Computed values

HgCdSeTe [P3m1], under uniaxial strain of -1.2% in the [1-100] direction by SOGGA → cell volume per atom 31.0 Å³/atom
Mg2Pb3S3Se2 [Imm2], biaxial ε∥ = -1%, (001) plane by r²SCAN → cell volume per atom 24.1 Å³/atom
Zn3CdHgSeTe4 [Pm], under uniaxial strain of +3% in the [010] direction by GGA-PBEsol → cell volume per atom 29.6 Å³/atom
NiAuPd3In [P-6m2] by r²SCAN → cell volume per atom 15.7 Å³/atom